Task: estimate the r2SCAN+rVV10 result for Na$_2$SrTeI$_2$ (Ibam).
Answer: density 4.11 g/cm³, energy above competing phases 29 meV/atom and cohesive energy 3.23 eV/atom

Task: estimate the DFT (r2SCAN) result for Ta$_6$PdSn (Pmma).
Answer: density 15.03 g/cm³, energy above competing phases 136 meV/atom, cohesive energy 6.91 eV/atom and states at Fermi level 0.81 per eV per atom

Q: What does DFT (r2SCAN) give for V$_{15}$N$_{16}$ (P-6m2)?
A: The density is 6.23 g/cm³, the energy above competing phases is 55 meV/atom, the cohesive energy is 5.99 eV/atom and the states at Fermi level is 0.18 per eV per atom.

Task: estimate the r2SCAN+rVV10 result for CdIn$_2$GeP$_4$ (I-42m).
Answer: density 4.69 g/cm³, energy above competing phases 5 meV/atom and cohesive energy 3.36 eV/atom

Q: What does DFT (r2SCAN) give for BiAsO3 (Pna21)?
A: The density is 6.45 g/cm³, the energy above competing phases is 40 meV/atom and the cohesive energy is 4.04 eV/atom.

Task: estimate the DFT (r2SCAN) result for rock salt ThC.
Answer: density 10.51 g/cm³, cohesive energy 7.19 eV/atom and states at Fermi level 0.395 per eV per atom
Experimentally, ThC (Fm-3m) has a density of 10.6 g/cm³ (cubic, 298 K) and a cohesive energy of 7.35 eV per atom (cubic, atomization energy from thermochemical data at 298 K).

Task: estimate the DFT (r2SCAN) result for KCu$_2$TaS$_4$ (Ama2).
Answer: density 4.17 g/cm³, energy above competing phases -6 meV/atom and cohesive energy 4.56 eV/atom

Task: estimate the rev-vdW-DF2 result for Bi$_2$AsS$_2$ (C2/m).
Answer: density 7.16 g/cm³ and energy above competing phases 22 meV/atom

Q: What does DFT (r2SCAN) give for LuScN$_2$ (R-3m)?
A: The density is 8.35 g/cm³, the energy above competing phases is 22 meV/atom and the cohesive energy is 6.59 eV/atom.

Q: What does DFT (r2SCAN) give for Hf$_{31}$RuO$_{64}$ (P1)?
A: The density is 10.35 g/cm³, the energy above competing phases is 35 meV/atom and the cohesive energy is 7.70 eV/atom.

Task: estimate the DFT (r2SCAN) result for MnInN2 (I-42d).
Answer: density 6.01 g/cm³, energy above competing phases 188 meV/atom, cohesive energy 3.95 eV/atom and states at Fermi level 0.25 per eV per atom

Task: estimate the DFT (r2SCAN) result for Ag$_2$Hg$_2$SiSe$_2$S$_3$ (C2).
Answer: density 6.12 g/cm³, energy above competing phases 53 meV/atom and cohesive energy 2.86 eV/atom

Task: estimate the r2SCAN+rVV10 result for CdIn$_2$Te$_4$ (P-42m).
Answer: density 5.72 g/cm³, energy above competing phases -14 meV/atom and cohesive energy 2.85 eV/atom
Measurements on CdIn2Te4 (defect chalcopyrite, I-4) find a density of 5.9 g/cm³.

Q: What does r2SCAN+rVV10 give for NaOH·H$_2$O (Pbca)?
A: The density is 1.89 g/cm³, the energy above competing phases is -13 meV/atom and the cohesive energy is 3.60 eV/atom.
As measured, it has a density of 1710 kg/m³, or 1.71 g/cm³.

Task: estimate the DFT (r2SCAN) result for Zr$_3$Nb$_2$Ge$_3$ (P6$_3$/mcm).
Answer: density 7.56 g/cm³, energy above competing phases 19 meV/atom, cohesive energy 6.00 eV/atom and states at Fermi level 0.56 per eV per atom

Q: What does DFT (r2SCAN) give for La$_5$NiBi$_3$ (P-62m)?
A: The density is 8.13 g/cm³, the energy above competing phases is 53 meV/atom, the cohesive energy is 4.37 eV/atom and the states at Fermi level is 0.81 per eV per atom.